Simulation summary

Compound  Space group  Functional  V/N [A^3/atom]
Mg2SnBr6  C2/m  PBE+D3(BJ)  28.9
spinel ZnIn2O4  -  GGA-PBEsol  12.7
SnSi  I-4m2  GGA-PBEsol  26.6
Hg4ZnSe5  R3m  Stillinger-Weber (force field)  26.9